Calculated properties

The complex formed by a C atom occupying a B lattice site and a missing B atom in c-BN (charge +1, Cs symmetry, atom: the defect's C, with 4 N as neighbours) was studied in RPBE at r²SCAN's lattice, where its single-atom (Einstein) wavenumber (stiffest axis, with all other atoms held) equals 949 cm-1. Al on Zn's site next to a vacancy of Te in ZnTe in F-43m (charge +1, Cs symmetry, atom: the defect's Al, with 1 Zn and 3 Te as neighbours) was studied in r2SCAN (remark: the structure may be metastable in r2SCAN), where its single-atom (Einstein) wavenumber (stiffest axis, with all other atoms held) equals 257 cm-1, its single-atom (Einstein) wavenumber (middle axis, with all other atoms held) equals 256 cm-1 and its single-atom (Einstein) wavenumber (softest axis, with all other atoms held) equals 220 cm-1. Within HSE06 at r²SCAN's lattice, C on N's site next to P on Si's site in Si2N2O in Cmc21 (charge +1, C1 symmetry, atom: the defect's C, with 1 P and 2 Si as neighbours) is found to have a single-atom (Einstein) wavenumber (stiffest axis, with all other atoms held) of 955 cm-1. Within r2SCAN, B on Ge's site next to Si on Ge's site in diamond-cubic Ge in Fd-3m (at the measured lattice, charge -1, C3v symmetry, atom: the defect's Si, with 1 B and 3 Ge as neighbours) is found to have a single-atom (Einstein) wavenumber (stiffest axis, with all other atoms held) of 354 cm-1, a single-atom (Einstein) wavenumber (middle axis, with all other atoms held) of 332 cm-1 and a single-atom (Einstein) wavenumber (softest axis, with all other atoms held) of 332 cm-1. The complex formed by a C atom occupying a N lattice site and a Ga atom occupying an Al lattice site in wurtzite AlN in P6_3mc (charge -1, C3v symmetry, atom: the defect's C, with 3 Al and 1 Ga as neighbours) was studied in RPBE at r²SCAN's lattice, where its single-atom (Einstein) wavenumber (stiffest axis, with all other atoms held) equals 771 cm-1. Within r2SCAN, the complex formed by substitutional Sn and an interstitial Li atom in Si-I (charge +1, C2v symmetry, atom: the defect's Li, with 9 Si and 1 Sn as neighbours) is found to have a single-atom (Einstein) wavenumber (stiffest axis, with all other atoms held) of 408 cm-1, a single-atom (Einstein) wavenumber (middle axis, with all other atoms held) of 388 cm-1, a single-atom (Einstein) wavenumber (softest axis, with all other atoms held) of 378 cm-1 and a single-atom (Einstein) wavenumber (stiffest axis, with all other atoms held, 64-site cell, one k-point) of 407 cm-1. The complex formed by a C atom occupying a S lattice site and a N atom occupying a S lattice site in molybdenite (MoS2) in P6_3/mmc (2H polytype, at the measured lattice, charge -1, C3v symmetry, atom: the defect's N, with 1 C and 3 Mo as neighbours) was studied in r2SCAN, where its single-atom (Einstein) wavenumber (stiffest axis, with all other atoms held) equals 620 cm-1, its single-atom (Einstein) wavenumber (middle axis, with all other atoms held) equals 618 cm-1 and its single-atom (Einstein) wavenumber (softest axis, with all other atoms held) equals 549 cm-1. Within r2SCAN, the complex formed by an O atom occupying an As lattice site and an O atom occupying an As lattice site in B3 AlAs (charge +2, C2v symmetry, atom: the other of the defect's two O, with 3 Al as neighbours) (remark: further local modes may be missing) is found to have a single-atom (Einstein) wavenumber (stiffest axis, with all other atoms held) of 441 cm-1, a single-atom (Einstein) wavenumber (middle axis, with all other atoms held) of 413 cm-1 and a single-atom (Einstein) wavenumber (softest axis, with all other atoms held) of 323 cm-1. Within r2SCAN, B on Be's site next to F on O's site in wurtzite BeO in P63mc (charge -2, C1 symmetry, atom: the defect's F, with 3 Be as neighbours) is found to have a single-atom (Einstein) wavenumber (stiffest axis, with all other atoms held) of 557 cm-1, a single-atom (Einstein) wavenumber (middle axis, with all other atoms held) of 404 cm-1 and a single-atom (Einstein) wavenumber (softest axis, with all other atoms held) of 386 cm-1. The complex formed by a La atom occupying a Hf lattice site and a N atom occupying an O lattice site in polar orthorhombic HfO2 in Pca2_1 (charge 0, at a 4-fold site of O, C1 symmetry, atom: the defect's N, with 1 O, 3 Hf and 1 La as neighbours) was studied in r2SCAN (remark: the structure may be metastable in r2SCAN), where its single-atom (Einstein) wavenumber (stiffest axis, with all other atoms held) equals 707 cm-1, its single-atom (Einstein) wavenumber (middle axis, with all other atoms held) equals 625 cm-1 and its single-atom (Einstein) wavenumber (softest axis, with all other atoms held) equals 443 cm-1. Within HSE06 at r²SCAN's lattice, the complex formed by a Hf atom occupying an Al lattice site and a Si atom occupying an Al lattice site in rhombohedral AlLaO3 (charge +2, C1 symmetry, atom: the defect's Si, with 6 O as neighbours) is found to have a single-atom (Einstein) wavenumber (stiffest axis, with all other atoms held) of 532 cm-1. The complex formed by substitutional S and substitutional S in diamond (C) (charge +2, C3v symmetry, atom: the defect's S with the shorter distance to its nearest C, with 3 C and 1 S as neighbours) was studied in PBEsol at r²SCAN's lattice, where its single-atom (Einstein) wavenumber (stiffest axis, with all other atoms held) equals 725 cm-1. Within r2SCAN, a Li atom occupying a Ga lattice site in β-Ga2O3 in C2/m (charge +1, at a 4-fold site of Ga, Cs symmetry, atom: the defect's Li, with 4 O as neighbours) (remark: the ground state's spin is unsure) is found to have a single-atom (Einstein) wavenumber (stiffest axis, with all other atoms held) of 556 cm-1, a single-atom (Einstein) wavenumber (middle axis, with all other atoms held) of 505 cm-1 and a single-atom (Einstein) wavenumber (softest axis, with all other atoms held) of 434 cm-1. Within r2SCAN, the complex formed by a N atom occupying a P lattice site and an O atom occupying a P lattice site in zinc-blende InP in F-43m (charge -1, C1 but nearly Cs symmetry, atom: the defect's N, with 4 In as neighbours) is found to have a single-atom (Einstein) wavenumber (stiffest axis, with all other atoms held) of 470 cm-1, a single-atom (Einstein) wavenumber (middle axis, with all other atoms held) of 451 cm-1 and a single-atom (Einstein) wavenumber (softest axis, with all other atoms held) of 347 cm-1. Within r2SCAN, the complex formed by C on the Si site and a N atom occupying a C lattice site in 3C-SiC (3C polytype, charge 0, C3v symmetry, atom: the defect's C, with 3 C as neighbours) is found to have a single-atom (Einstein) wavenumber (stiffest axis, with all other atoms held) of 784 cm-1, a single-atom (Einstein) wavenumber (middle axis, with all other atoms held) of 781 cm-1 and a single-atom (Einstein) wavenumber (softest axis, with all other atoms held) of 491 cm-1. Within r2SCAN, the complex formed by an Al atom occupying an Y lattice site and a N atom occupying an O lattice site in cubic Y2O3 in Ia-3 (charge +3, C1 symmetry, atom: the defect's Al, with 3 O and 1 N as neighbours) is found to have a single-atom (Einstein) wavenumber (stiffest axis, with all other atoms held) of 555 cm-1, a single-atom (Einstein) wavenumber (middle axis, with all other atoms held) of 528 cm-1 and a single-atom (Einstein) wavenumber (softest axis, with all other atoms held) of 460 cm-1.